compound & space group & system & method & remark & κ$_L$ at 200 K [W/mK] & κ$_L$ at 400 K [W/mK] & κ$_L$ at 600 K [W/mK] \\
\hline
zinc blende GaP & - & C interstitial, net charge +1, 1 unpaired e⁻, 1E20 defects/cc, free-carrier scattering omitted & PBEsol (partly with r²SCAN force constants) + T-matrix and Boltzmann transport & the same calculation in r2SCAN missed its lab check on dopants that give free carriers; the defect's scattering is probably a little low; leaves out scattering by the defect's spin or reorientation; from a small supercell, whose images affect the defect strongly & 44.9 & 25.4 & 18.3 \\
zinc blende InP & - & C interstitial, charge state +2, free-carrier scattering neglected, defect concentration 1 × 10²⁰ cm⁻³ & PBEsol (partly with r²SCAN force constants) + T-matrix and Boltzmann transport & the same calculation in r2SCAN missed its lab check on dopants that give free carriers; the defect's scattering is probably a little low; from a small supercell, whose images affect the defect strongly & 16.2 & 10.1 & 7.32 \\
zinc blende AlSb & - & Fe atom occupying an Al lattice site, charge state -1, 4 unpaired electrons, free-carrier scattering neglected, defect concentration 1 × 10²⁰ cm⁻³ & r²SCAN + T-matrix and Boltzmann transport & this method missed its lab check on dopants that give free carriers; the defect's scattering is probably a little low; leaves out scattering by the defect's spin or reorientation & 45.7 & 25.9 & 17.8 \\
rutile SnO$_2$ & P4$_2$/mnm, no. 136 & Al atom occupying a Sn lattice site, defect conc. 1E20/cm³, zero charge, 1 unpaired e⁻, directional avg. & PBEsol (partly with r²SCAN force constants) + T-matrix and Boltzmann transport & the same calculation in r2SCAN missed its lab check; leaves out scattering by the defect's spin or reorientation; sensitive to a small gap between the defect's levels & 38.8 & 20.7 & 14.2 \\